DFT results

1. BaIr$_{2}$GaP (I4mm): DFT (r2SCAN) imaginary part of the dielectric constant due to interband transitions at 0.5 eV 23, imaginary part of the dielectric constant due to interband transitions at 0.75 eV 18, imaginary part of the dielectric constant due to interband transitions at 1 eV 15, imaginary part of the dielectric constant due to interband transitions at 1.25 eV 15, imaginary part of the dielectric constant due to interband transitions at 1.5 eV 17, imaginary part of the dielectric constant due to interband transitions at 2 eV 14
2. Hf2ZrAl2 (P4/mbm): DFT (r2SCAN) imaginary part of the dielectric constant due to interband transitions at 0.5 eV 59, imaginary part of the dielectric constant due to interband transitions at 0.75 eV 31, imaginary part of the dielectric constant due to interband transitions at 1 eV 21, imaginary part of the dielectric constant due to interband transitions at 1.25 eV 16, imaginary part of the dielectric constant due to interband transitions at 1.5 eV 13, imaginary part of the dielectric constant due to interband transitions at 2 eV 12
3. Ni5Pt (Cmmm): DFT (r2SCAN) imaginary part of the dielectric constant due to interband transitions at 0.5 eV 52, imaginary part of the dielectric constant due to interband transitions at 0.75 eV 32, imaginary part of the dielectric constant due to interband transitions at 1 eV 33, imaginary part of the dielectric constant due to interband transitions at 1.25 eV 38, imaginary part of the dielectric constant due to interband transitions at 1.5 eV 33, imaginary part of the dielectric constant due to interband transitions at 2 eV 22
4. FeNiRhCu (F$\bar{4}$3m): DFT (r2SCAN) imaginary part of the dielectric constant due to interband transitions at 0.5 eV 23, imaginary part of the dielectric constant due to interband transitions at 0.75 eV 42, imaginary part of the dielectric constant due to interband transitions at 1 eV 48, imaginary part of the dielectric constant due to interband transitions at 1.25 eV 42, imaginary part of the dielectric constant due to interband transitions at 1.5 eV 36, imaginary part of the dielectric constant due to interband transitions at 2 eV 38
5. CaAgZnSn$_{2}$ (I$\bar{4}$m2): DFT (r2SCAN) imaginary part of the dielectric constant due to interband transitions at 0.5 eV 8.8, imaginary part of the dielectric constant due to interband transitions at 0.75 eV 10, imaginary part of the dielectric constant due to interband transitions at 1 eV 15, imaginary part of the dielectric constant due to interband transitions at 1.25 eV 27, imaginary part of the dielectric constant due to interband transitions at 1.5 eV 25, imaginary part of the dielectric constant due to interband transitions at 2 eV 16
6. TcIr (P$\bar{6}$m2): DFT (r2SCAN) imaginary part of the dielectric constant due to interband transitions at 0.5 eV 22, imaginary part of the dielectric constant due to interband transitions at 0.75 eV 33, imaginary part of the dielectric constant due to interband transitions at 1 eV 34, imaginary part of the dielectric constant due to interband transitions at 1.25 eV 20, imaginary part of the dielectric constant due to interband transitions at 1.5 eV 32, imaginary part of the dielectric constant due to interband transitions at 2 eV 58
7. HfFe$_{4}$Cu (F$\bar{4}$3m): DFT (r2SCAN) imaginary part of the dielectric constant due to interband transitions at 0.5 eV 64, imaginary part of the dielectric constant due to interband transitions at 0.75 eV 85, imaginary part of the dielectric constant due to interband transitions at 1 eV 50, imaginary part of the dielectric constant due to interband transitions at 1.25 eV 39, imaginary part of the dielectric constant due to interband transitions at 1.5 eV 34, imaginary part of the dielectric constant due to interband transitions at 2 eV 21
8. SrPdCu$_{2}$Si (Imm2): DFT (r2SCAN) imaginary part of the dielectric constant due to interband transitions at 0.5 eV 35, imaginary part of the dielectric constant due to interband transitions at 0.75 eV 27, imaginary part of the dielectric constant due to interband transitions at 1 eV 19, imaginary part of the dielectric constant due to interband transitions at 1.25 eV 29, imaginary part of the dielectric constant due to interband transitions at 1.5 eV 19, imaginary part of the dielectric constant due to interband transitions at 2 eV 13